r2SCAN+rVV10//rev-vdW-DF2 run on Mo(N(CH3)2)4 adsorbed on Mo(110) precovered with 4.6 NH per nm², 1.75 nm² surface supercell (remark: the same calculation in rev-vdW-DF2 missed its lab check on clean surfaces) finished: adsorption energy, with more negative values meaning stronger binding = -3.17 eV
ωB97M-V//r2SCAN+rVV10 run on Mo(NMe2)4 adsorbed on amorphous SiO2 with 4.1 F per nm², 0.69 intact molecules per nm² (remark: not checked against measurements; one small patch, and a learned potential made the glass; the surface is metastable, as it has a lower form; at best metastable, as a reacted form is lower in r2SCAN+rVV10) finished: E_ad (negative values indicate attraction to the surface) = -0.92 eV
ωB97M-V//r2SCAN+rVV10 run on EtOH adsorbed on hydroxylated monoclinic HfO2(-111), with 2.3 terminal OH and 2.3 bridging OH per nm², 0.76 intact molecules per nm² (remark: not checked against measurements) finished: E_ad (negative values indicate attraction to the surface) = -1.51 eV
RPBE//rev-vdW-DF2 run on SiH3N(CH3)2 adsorbed on Si/Ti-terminated C54-TiSi2(131) (axes a < b < c) (remark: the same calculation in rev-vdW-DF2 missed its lab check; some starts fell apart, so it may be short-lived) finished: adsorption energy, with more negative values meaning stronger binding = -0.63 eV, formation energy relative to CH4(g), NH3(g), SiH4(g) and H2(g) = 1.50 eV
r2SCAN+rVV10//rev-vdW-DF2 run on Al(N(CH3)2)2F adsorbed on Al-terminated RuAl(100) (remark: the same calculation in rev-vdW-DF2 missed its lab check) finished: adsorption energy, with more negative values meaning stronger binding = -3.71 eV, ΔE_f (vs. Al(s), CH4(g), NH3(g), HF(g), H2(g)) = -1.26 eV
RPA@PBEsol//r2SCAN+rVV10 run on NH3 on Ge(100)-(2×1) bearing an OH–H pair on every dimer in the same-side (non-alternating) arrangement along the row, 0.78 intact molecules per nm² (remark: not checked against measurements) finished: E_ad (negative values indicate attraction to the surface) = -0.54 eV
RPBE-D3//r2SCAN+rVV10 run on SiMe3(OMe) adsorbed on amorphous Si2N2O with 1.7 NH2, 3.4 OH and 3.4 NH per nm², 0.85 intact molecules per nm² (remark: not checked against measurements; one small patch, and a learned potential made the glass; the surface is metastable, as it has a lower form) finished: E_ad (negative values indicate attraction to the surface) = -0.76 eV
HSE06-D3//r2SCAN+rVV10 run on acetylacetone (enol) adsorbed on Si(111), with one Cl on each top Si atom, 0.87 intact molecules per nm² (remark: not checked against measurements) finished: E_ad (negative values indicate attraction to the surface) = -0.42 eV
HSE06-D3//r2SCAN+rVV10 run on BF3 adsorbate on a hydroxylated monoclinic ZrO2(-111) surface with a bridging OH coverage of 4.5 per nm², 0.75 intact molecules per nm² (remark: not checked against measurements; a bond of the surface opens) finished: E_ad (negative values indicate attraction to the surface) = -2.19 eV
rev-vdW-DF2//r2SCAN+rVV10 run on tBuNH2 adsorbed on hydroxylated α-Al2O3(0001), with 15.3 bridging OH per nm², 0.73 intact molecules per nm² (remark: not checked against measurements) finished: E_ad (negative values indicate attraction to the surface) = -0.61 eV
r2SCAN+rVV10 run on Sn(NMe2)4 adsorbed on bare Ir(111), coverage 0.98 per nm², intact (remark: this method missed its lab check; partly dissociated, with a bond stretched by over 18%; at best metastable, as a reacted form is lower in r2SCAN+rVV10) finished: E_ad (negative values indicate attraction to the surface) = -4.53 eV
r2SCAN+rVV10 run on atomic N adsorbed on bare Cu(111), coverage 1.14 per nm² (remark: this method missed its lab check) finished: E_ad (negative values indicate attraction to the surface) = -3.61 eV, adsorption energy relative to ½ N2 = 1.18 eV